Computed values

| formula | symmetry | system | method | net moment [μB per atom] |
|---|---|---|---|---|
| Co₂MgNdP₂ | P-3m1, #164 | - | PBEsol+SOC | 0.6 |
| CoO₆PbRu | P312, #149 | pressurized to 2 GPa | HSE06 | 0.3 |